DFT results

Within PBE0@PBE, the (100) surface of beta-Ga2O3 (space group C2/m) (18.2 Å film) is found to have a calculated smallest direct gap of 4.409 eV. In the lab, bulk Ga2O3 (β, C2/m) shows a smallest direct gap of 4.9 eV (ARPES).
InScN2 (space group Pmmn) was studied in DFT-LDA, where its mean electronic relative permittivity equals 9.125 and its long-wavelength refractive index (mean over directions) equals 3.021.
Within B3LYP, a neutral Mo vacancy in WMoS4 (space group P-6m2) (24-atom cell) (remark: doubtful: the moment doesn't fit the electron count, so bands are partly filled on this k-mesh) is found to have a calculated gap between filled and empty levels of 0.000 eV, a net spin moment of the cell of 1.5 μB and a largest spin moment on one atom of 0.181 μB.
Within DFT (r2SCAN), a neutral vacancy on the O sublattice in a sheet of Bi₂OS₂ (20-atom host supercell) is found to have an ionization potential of 4.28 eV.
Within DFT-LDA, HfTiGe2Si2 (space group C2) is found to have a density of states within about 0.2 eV of the Fermi level of 0.356 states/eV per atom.
Ga substituting for Si (site 3 of 3) in Si5CGe4 (space group I-4m2) (20% Ga) was studied in DFT (PBEsol) (remark: doubtful), where its density of states within about 0.4 eV of the Fermi level equals 0.183 states/eV per atom.
Within GFN1-xTB (tight binding), Al₃GaP₃As (space group Amm2, orthorhombic) is found to have a volume of 21.7 Å³ per atom.
Within SevenNet-l3i5 (machine-learned potential), F incorporated on the O sublattice (6-fold site) in BaSrTi₂O₆ (space group I4mm, tetragonal) (substitution level 1/24) is found to have a substitution energy of -0.90 eV.
the W₂Mo₅ (0001) surface (space group R-3m, rhombohedral) (19.0 Å thick) was studied in PET-MAD-S 1.6 (machine-learned potential), where its surface energy equals 3.33 J/m².
Within DFT (PBEsol), a neutral Cu antisite on the Co site in CoCuAl₂ (space group P4/mmm, tetragonal) (32-atom host supercell) is found to have a mean outward shift of the defect site's first shell of neighbours of 0.036 Å and a largest shift of a host atom of 0.036 Å.
diaspore (HAlO2) (space group Pnma) was studied in DFT (PBEsol), where its formation energy equals -2.43 eV per atom. In the lab, it shows a formation enthalpy of -999.4 kJ/mol (diaspore, 298.15 K).
Within vdW-DF-cx, Y incorporated on the Sr sublattice in tetragonal perovskite SrHfO₃ (substitution level 1/6) (remark: doubtful: it includes the strain energy of another functional's geometry) is found to have a substitution energy of 1.93 eV.
the 2H-GaSb (11-20) surface (6.5 Å thick) was studied in DFT (PBEsol), where its ionization potential equals 4.95 eV. As measured, GaSb (F-43m) has an ionisation energy of 4.76 eV.
Sc₆YGa₃N₁₀ (space group Amm2, orthorhombic) was studied in PET-MAD-S 1.6 (machine-learned potential), where its formation energy equals -1.52 eV per atom.
the antifluorite Na₂Se (110) surface (14.5 Å thick) was studied in DFT (r2SCAN), where its mean distance to the nearest neighbour equals 2.887 Å, its distance between the film's outermost nuclei equals 11.83 Å and its shortest distance between two atoms equals 2.848 Å.
Se incorporated on the P sublattice (5-fold site) in AgP₂ (space group P2₁/c, monoclinic) (substitution level 1/16) was studied in DFT (PBEsol), where its substitution energy equals 0.78 eV.